1. Ag2SiSeS2 (Cmc21): r2SCAN meta-GGA electronic contribution to the dielectric constant from r2SCAN 6.64
2. Cs2SiTe3 (C2/m): r2SCAN meta-GGA electronic contribution to the dielectric constant from r2SCAN 4.45
3. CsAlS2 (C2/c): r2SCAN meta-GGA electronic contribution to the dielectric constant from r2SCAN 3.25
4. HgBeTe2 (I-42d): r2SCAN meta-GGA electronic contribution to the dielectric constant from r2SCAN 9.45